Simulation summary

LAK on r²SCAN geometries predicts that an O atom (bonded to 3 Ga; 2.54 Å from the defect) at interstitial H (charge +1; as a hydroxyl; nearest metals Ga at 2.4 Å, Ga at 2.5 Å, Ga at 2.6 Å, Ga at 2.6 Å and Ga at 2.7 Å) in amorphous Ga2O3 (remark: such values missed their lab check; a learned potential made the glass) has a quadrupole coupling C_Q of ¹⁷O of 4.34 MHz.

r²SCAN+rVV10//PBE0-D3(BJ) gives the gas-phase reaction Co(Me-amd)2 → Co(Me-amd) + Me-amd (Me-amd: N,N'-dimethylacetamidinate) (remark: not checked against measurements; a ground state's spin is unsure) a reaction enthalpy at 298 K of 385.7 kJ/mol.

HSE06 on r²SCAN geometries predicts that an In atom (bonded to 5 O; 2.81 Å from the defect) at an O vacancy holding one H (charge +1; as H on metal; the missing O was bonded to 2 In and 1 Ga; nearest metals In at 2.0 Å, In at 2.1 Å, Ga at 3.0 Å, In at 3.3 Å and Zn at 3.3 Å) in amorphous mixed oxide of indium, gallium and zinc in the atomic proportions 1:2:1 (remark: such values missed their lab check, which had only other elements; a learned potential made the glass) has a quadrupole coupling C_Q of ¹¹⁵In of 313 MHz.

HSE06 on r²SCAN geometries gives an O atom (bonded to 1 Ga and 2 Zn; 3.55 Å from the defect) at interstitial H (charge -1; as a hydroxyl; nearest metals Ga at 2.4 Å, Ga at 2.5 Å, Ga at 2.5 Å, Ga at 2.7 Å and In at 3.3 Å) in amorphous In-Ga-Zn oxide (In:Ga:Zn = 1:3:2) (remark: such values missed their lab check; a learned potential made the glass; it may ionize in a larger cell; metals trap two of the electrons, and in HSE06 such forms are almost never as stable as charge +1) a quadrupole coupling C_Q of ¹⁷O of 5.52 MHz.

ωB97X-D3(BJ) gives gaseous MoO2Cl(NEt2) (name: chloro(diethylamido)dioxomolybdenum) a zero-point energy of 4.047 eV.

ωB97M-V//r²SCAN+rVV10 gives ReO3Me adsorbed on hydroxylated α-Al2O3(0001), with 15.3 bridging OH per nm² (coverage 0.73 per nm², intact) (remark: not checked against measurements) an adsorption energy (negative if bound) of -0.94 eV.

LAK + a wind-force scattering model predicts that the exchange of a solute V atom with a neighboring Ru vacancy in hexagonal Ru (space group P6<sub>3</sub>/mmc, no. 194) (2.7 Å jump with fractional vector 1, 1, 0) (remark: the same calculation in r2SCAN missed its lab check; its sign is often wrong in transition metals) has an electron-wind coefficient K, the wind's effective charge times the resistivity (negative if pushed along the electron flow) (current along the jump) of 140 μΩ cm.

B2GP-PLYP-D3(BJ)//ωB97X-D3(BJ) predicts that the gas-phase dissociative electron attachment e⁻ + BiPh3 → BiPh2 + Ph⁻ (remark: not checked against measurements) has a thermochemical threshold energy at 0 K of 1.75 eV.